- amorphous SiO2 with an areal OH density of 4.1 groups/nm², reaction O-H* + O-B(OH)2* → (O)2B(OH)* + H2O (condensation; following O-H* + BCl3 → O-BCl2* + HCl and then O-BCl2* + H2O → O-BCl(OH)* + HCl and then O-BCl(OH)* + H2O → O-B(OH)2* + HCl; the grafted B is bonded to one O of the surface), in-plane supercell area 1.45 nm²: r2SCAN+rVV10 (remark: one patch of a glass that a learned potential made) Bader charge of reacting H (TS) 0.65 e, Bader charge of reacting B (TS) 2.44 e